compound  symmetry  theory  calculated direct band gap [eV]  ρ [g/cm^3]  energy relative to competing phases [meV per atom]
LiSrBi  No. 216  HSE06  1.76  4.74  161